According to GGA-PBEsol, the point defect Ga_Mn in MgMnSeTe in Pm (1 in every 8 substituted) (remark: doubtful) has a substitution energy of -0.21 eV.
According to SCAN, the point defect As_S (site 1 of 2) in MoSeS in P3̄m1 (1 in every 12 substituted) (remark: doubtful: it includes the strain energy of another functional's geometry) has a substitution energy of 1.85 eV.
At the GGA-PBE level, the point defect Pb_Sc in Sc₂AlN₃ in Immm (1 in every 10 substituted) shows a substitution energy of 7.61 eV.
According to MS2, the point defect Se_As (site 2 of 3) in Ca₂Be₄As₃P in P1 (1 in every 15 substituted) (remark: doubtful: it includes the strain energy of another functional's geometry) has a substitution energy of 0.02 eV.
At the rev-vdW-DF2 level, the point defect Ga_Pb in α-PbO (1 in every 16 substituted) shows a substitution energy of 0.25 eV.
According to GGA-PBE, the point defect Sn_In in In₃ScAl₂N₆ in P31m (1 in every 9 substituted) has a substitution energy of 0.75 eV.
At the rSCAN level, the point defect Al_Ge (site 1 of 2) in R8 Ge in R3̄ (1 in every 32 substituted) (remark: doubtful: it includes the strain energy of another functional's geometry) shows a substitution energy of 0.16 eV.
At the PBE+D3(BJ) level, the point defect Sb_Se (site 1 of 4) in TaWS₂Se₂ in P3m1 (1 in every 12 substituted) shows a substitution energy of 1.62 eV.